{"formula": "In₂RhY₆", "sg": "P-62m, no. 189", "case": "neutral vacant yttrium site (13-fold site), 27-atom simulation cell, with respect to the elemental phases", "xc": "PET-OMAD-S (machine-learned potential)", "defect formation energy [eV]": 1.8}
{"formula": "Zn₄Se₃Te", "sg": "Amm2, no. 38", "case": "neutral zinc on the tellurium site, 32-atom simulation cell, with respect to the elemental phases", "xc": "r²SCAN", "defect formation energy [eV]": 4.0}
{"formula": "MoZr₂B₆", "sg": "P6/mmm, no. 191", "case": "neutral vacant boron site, 27-atom simulation cell, with respect to the elemental phases", "xc": "optB86b-vdW", "remark": "doubtful: it includes the strain energy of another functional's geometry", "defect formation energy [eV]": 1.8}
{"formula": "ScGeSbSe₄", "sg": "R3m, no. 160", "case": "neutral vacant selenium site (next to 3 Sc), 28-atom simulation cell, with respect to the elemental phases", "xc": "PET-OMat-S (machine-learned potential)", "remark": "doubtful: it includes the strain energy of another functional's geometry", "defect formation energy [eV]": 3.3}